Within DFT (PBE), a slab cut parallel to the (110) plane of InP (thickness ~13 Å, As replacing the outermost P atoms) is found to have an E_vac − E_VBM of 4.95 eV.

Within vdW-DF-cx, a two-dimensional (2D) nanosheet of rhombohedral BN (thickness of 4 layers) (remark: doubtful) is found to have an E_vac − E_VBM of 5.43 eV.

Within DFT (PBE), a sheet of Sn2SSe (Pmc21) (2 layers) (remark: doubtful) is found to have an E_vac − E_VBM of 4.56 eV.

A two-dimensional (2D) nanosheet of ZnSnBr₆ was studied in DFT (PBEsol), where its E_vac − E_VBM equals 7.07 eV.

A two-dimensional (2D) nanosheet of CaAsTe₃ (R-3) (thickness of 3 layers) was studied in r2SCAN+D4, where its E_vac − E_VBM equals 5.87 eV.

Within DFT (PBE), a sheet of SnPtS2Se2 (Pm) (2 layers) (remark: doubtful) is found to have an E_vac − E_VBM of 5.22 eV.

Within hybrid DFT (HSE06), the (110) surface of ScAlN₂ (P4/mmm) (film thickness 15.0 Å) is found to have an E_vac − E_VBM of 4.25 eV.

The (110) surface of clausthalite (PbSe) (film thickness 17.6 Å) was studied in hybrid DFT (HSE06), where its E_vac − E_VBM equals 5.06 eV.

Within rev-vdW-DF2, a two-dimensional (2D) nanosheet of BiSb₃Se₆ (Cm) (thickness of 2 layers) is found to have an E_vac − E_VBM of 5.54 eV.

The (010) surface of GaAl₂N₃ (Imm2) (film thickness 14.1 Å) was studied in HSE06@PBE, where its E_vac − E_VBM equals 6.56 eV.

The (100) surface of SrLaGaO₄ (I4mm) (film thickness 3.8 Å) was studied in LAK, where its E_vac − E_VBM equals 4.84 eV.

Within PBEsol+D3, the (0001) surface of akimotoite (MgSiO3) (R-3) (4.6 Å film) is found to have an E_vac − E_VBM of 4.37 eV.